First-principles data

When CaF2 (Fm-3m) is measured, the ionisation energy is 11.96 eV (printed as work function, Fermi energy plus half the gap). DFT-r2SCAN gives the α-calcium fluoride(111) surface an ionization potential (IP) of 8.51 eV.

DFT-r2SCAN predicts that tetragonal Hf2Ir5Be2Al (P4/mbm) has a magnetization M of 0.00 μB per atom.